Calculated properties

[HSE06 on r2SCAN geometries] amorphous Ga-Zn mixed oxide with a molar Ga-to-Zn ratio of 5:1, O atom (bonded to 3 Ga and 1 Zn; 3.47 Å from the defect) at an O vacancy holding two H (charge +2; as one H on metal and a hydroxyl; the missing O was bonded to 3 Ga; nearest metals Ga at 1.8 Å, Ga at 1.8 Å, Ga at 2.5 Å, Ga at 3.3 Å and Ga at 3.4 Å) (remark: such values missed their lab check; a learned potential made the glass): oxygen-17 quadrupolar coupling C_Q = -3.13 MHz
[LAK on r2SCAN geometries] amorphous In-Zn oxide (In:Zn = 1:2), O atom (bonded to 1 In and 3 Zn; 3.05 Å from the defect) at two interstitial H from a split H2 (charge 0; as one H on metal and a hydroxyl; the metals nearest to either H are Zn at 1.6 Å, Zn at 2.4 Å, Zn at 2.4 Å, Zn at 2.5 Å and In at 2.6 Å) (remark: such values missed their lab check; a learned potential made the glass): oxygen-17 quadrupolar coupling C_Q = 2.59 MHz
[r²SCAN] amorphous In-Ga mixed oxide with a molar In-to-Ga ratio of 1:2, O atom (bonded to 1 In and 3 Ga; 2.82 Å from the defect) at interstitial H (charge -1; as a hydroxyl; nearest metals In at 2.5 Å, In at 2.5 Å, In at 2.5 Å, Ga at 2.9 Å and Ga at 3.1 Å) (remark: such values missed their lab check; a learned potential made the glass; metals trap two of the electrons, and in HSE06 such forms are almost never as stable as charge +1; includes a lasting rearrangement of the glass): oxygen-17 quadrupolar coupling C_Q = -2.64 MHz, asymmetry parameter η of the electric field gradient tensor = 0.56
[LAK on r2SCAN geometries] amorphous In-Ga mixed oxide with a molar In-to-Ga ratio of 1:5, O atom (bonded to 2 In and 2 Ga; to 1 In and 2 Ga without the defect; 3.66 Å from the defect) at interstitial H (charge -1; as a hydroxyl; nearest metals Ga at 2.5 Å, Ga at 2.6 Å, Ga at 2.8 Å, Ga at 3.0 Å and Ga at 3.2 Å) (remark: such values missed their lab check; a learned potential made the glass; metals trap two of the electrons, and in HSE06 such forms are almost never as stable as charge +1; includes a lasting rearrangement of the glass): oxygen-17 quadrupolar coupling C_Q = 2.53 MHz
[HSE06 on r2SCAN geometries] In-Ga-Zn oxide (amorphous, 3:2:1 metal atomic ratio), O atom (bonded to 4 In; 3.88 Å from the defect) at an O vacancy with one H 2.8 Å away (charge -1; as H on metal; the missing O was bonded to 4 In; the metals nearest to the vacant site are In at 1.7 Å, In at 2.0 Å, In at 2.2 Å, In at 2.4 Å and Ga at 3.4 Å) (remark: such values missed their lab check; a learned potential made the glass; it may ionize in a larger cell; metals trap two of the electrons, and in HSE06 such forms are almost never as stable as charge +1): oxygen-17 quadrupolar coupling C_Q = 3.31 MHz
[r2SCAN with semicore states] amorphous In-Zn oxide (In:Zn = 2:1), O atom (bonded to 3 In and 1 Zn at 1.93 to 2.20 Å), defect-free, quenched sample 3 (remark: such values missed their lab check; a learned potential made the glass): oxygen-17 quadrupolar coupling C_Q = -2.83 MHz